Computed values

| compound | space group | system | theory | remark | result |
|---|---|---|---|---|---|
| ordered W<sub>0.5</sub>Mo<sub>0.5</sub>Se<sub>2</sub> | P-6m2, no. 187 | Cl substitutional on Se (Cl<sub>Se</sub>) (next to 3 Mo), doped with 6.25% chlorine | DFT (PBE) | doubtful | total spin magnetic moment of the cell 0.118 μB; maximum site-projected spin moment 0.041 μB |
| InAl<sub>5</sub>Sb<sub>6</sub> | C222, no. 21 | neutral Al vacancy (V<sub>Al</sub>) (site 2 of 3), calculated in a cell of 24 atoms | TPSS | doubtful | total spin magnetic moment of the cell 0.359 μB; maximum site-projected spin moment 0.030 μB |
| ordered InP<sub>0.4</sub>As<sub>0.4</sub>Sb<sub>0.2</sub> | I-4m2, no. 119 | (100) surface, film thickness 4.3 Å | revTPSS | doubtful: it includes the strain energy of another functional's geometry | surface formation energy 0.4 J m-2 |
| ordered Sn<sub>0.5</sub>Ge<sub>0.5</sub>N | Ima2, no. 46 | - | DFT (PBEsol) | - | cell volume per atom 14 Å³ per atom |